Compound & Space group & System & Method & Distance r(C–N) to the nearest N (counting atoms neighbouring C or its initial position) [Å] & C–N stretching force constant for the nearest N among the neighbors of C and of its initial site [eV/Å²] & C–N distance for the 2nd to 3rd nearest N atoms among the neighbors of C and of its initial site [Å] & Longitudinal force constant between C and each of the 2nd to 3rd nearest N atoms neighboring it or its starting site [eV/Å²] & Distance r(C–B) to the nearest B (counting atoms neighbouring C or its initial position) [Å] & C–B stretching force constant for the nearest B among the neighbors of C and of its initial site [eV/Å²] \\
\hline
BN (boron nitride) & F4̄3m & C_B, q = -1, C displaced from the lattice site after relaxation & DFT-HSE06 & 1.47 & 19.3 & 1.48 & 16.3 & 1.61 & 11.1 \\